When a surface Ga atom (bonded to 3 O, and to O of the adsorbate; 1.3 Å below the adsorbate-free surface's top heavy atom) beside intact adsorbed CO2 on a-InGaZnO₄ functionalized with OH at 6.9 groups/nm² (at a coverage of 0.86/nm²) is calculated with HSE06 ΔSCF on r2SCAN+rVV10 geometries (remark: its lab check passed, but had no case like this; one small patch, and a learned potential made the glass; the surface is metastable, as it has a lower form; at best metastable, as a reacted form is lower; a bond of the surface opens), the Ga 2p3/2 binding energy shift relative to the substrate peak is 0.75 eV.
When a surface Ga atom (bonded to 3 O, and to O of the adsorbate; 0.1 Å below the adsorbate-free surface's top heavy atom; Ga-O 1.81 to 1.87 Å, Ga-adsorbate O 1.87 Å) beside reacted acetic acid (split into C2H3O2 (on Ga) and H (on O)) on bare β-Ga2O3(010) (coverage 0.73 per nm²) is calculated with HSE06 ΔSCF on r2SCAN+rVV10 geometries (remark: its lab check passed, but had no case like this; the surface is metastable, as it has a lower form; other products may be lower), the Ga 2p3/2 binding energy shift relative to the substrate peak is 0.76 eV.